With PBEsol (partly with r²SCAN force constants) + T-matrix and Boltzmann transport, we obtain for O-site H (H_O) in wurtzite beryllium oxide (No. 186) (q = +1, defect density 1×10²⁰ cm⁻³, without phonon-carrier scattering, orientational average) (remark: the same calculation in r2SCAN missed its lab check on dopants that give free carriers; the defect's scattering is probably a little low) a 300 K lattice thermal conductivity with phonon MFPs boundary-limited to 20 nm of 44.7 W/mK, a 300 K lattice thermal conductivity with phonon MFPs boundary-limited to 100 nm of 97.4 W/mK and a 300 K lattice thermal conductivity with phonon MFPs boundary-limited to 1000 nm of 159 W/mK.